Calculated properties

With transition-state theory on ωB97M-V//r²SCAN+rVV10, we obtain for the reaction C3H9OSi* + H2 → C3H10OSi + H* at a full inhibitor layer of (dimethylamino)trimethylsilane (bound by SiMe3(NMe2) + H* → SiC3H9* + C2H7N; 3.4 per nm²) on amorphous TiO2 with 4.1 OH per nm² (1.46 nm² cell, gas at 10 Pa) (remark: r2SCAN+rVV10 missed its lab check on layers' densities and losses; one patch of a glass that a learned potential made) an Arrhenius activation energy for reaction from the adsorbed state (250 °C) of 1.78 eV, a log10 k<sub>fwd</sub> (k<sub>fwd</sub> in s⁻¹, adsorbed reactant) at 250 °C of -6.3, a log10 of the back-reaction rate constant in s⁻¹ at 250 °C of 11.7 and a log10 γ (γ = reaction probability per collision) at 250 °C of -19.4.
With DFT-LDA, we obtain for planar-constrained hexagonal h-GaN with 33.3% of the cations replaced by La (0% biaxial strain relative to the wurtzite phase's (0001) plane, one Ga<sub>32</sub>La<sub>16</sub>N<sub>48</sub> SQS cell) (remark: not checked against measurements) an energy referenced to the wurtzite film of 310.7 meV per formula unit.